First-principles data

1. Sr2AuGa3Sn4 in P-4m2: r2SCAN elastic tensor component C11 66.2 GPa, elastic tensor component C12 53.5 GPa, elastic tensor component C13 35.9 GPa, elastic tensor component C33 85.9 GPa, elastic tensor component C44 19.3 GPa, elastic tensor component C66 11.4 GPa
2. Nb3V2Si3 in P63/mcm: r2SCAN average Nb Bader charge 0.79 e, average V Bader charge 0.80 e, average Si Bader charge -1.33 e